DFT results

DFT (r2SCAN) predicts that TaNi2Pd in I4/mmm has an unscreened plasma frequency of 4.49 eV, a Fermi-surface rms average of v_F of 5.36 ×10⁵ m/s, an interconnect figure of merit ρλ of 13.9 ×10⁻¹⁶ Ω m², a lowest free-carrier plasma energy of 4.14 eV, a maximum plasma frequency of 4.66 eV and a ρλ along the most favorable axis of 13.1 ×10⁻¹⁶ Ω m².

DFT (r2SCAN) gives Ca₃Zn₂Sn₄ in C2/m, no. 12 an unscreened plasma frequency of 2.83 eV, a Fermi-surface rms average of v_F of 6.59 ×10⁵ m/s, an interconnect figure of merit ρλ of 42.5 ×10⁻¹⁶ Ω m², a lowest free-carrier plasma energy of 1.94 eV, a maximum plasma frequency of 3.27 eV and a ρλ along the most favorable axis of 33.5 ×10⁻¹⁶ Ω m².

DFT (r2SCAN) gives Hf2MnPt in P4/mmm an unscreened plasma frequency of 5.45 eV, a Fermi-surface rms average of v_F of 5.00 ×10⁵ m/s, an interconnect figure of merit ρλ of 9.00 ×10⁻¹⁶ Ω m², a lowest free-carrier plasma energy of 5.01 eV, a maximum plasma frequency of 6.23 eV and a ρλ along the most favorable axis of 7.05 ×10⁻¹⁶ Ω m².

DFT (r2SCAN) predicts that YCoSi in Pnma, no. 62 has an unscreened plasma frequency of 2.17 eV, a Fermi-surface rms average of v_F of 2.09 ×10⁵ m/s, an interconnect figure of merit ρλ of 23.4 ×10⁻¹⁶ Ω m², a lowest free-carrier plasma energy of 1.80 eV, a maximum plasma frequency of 2.61 eV and a ρλ along the most favorable axis of 16.6 ×10⁻¹⁶ Ω m².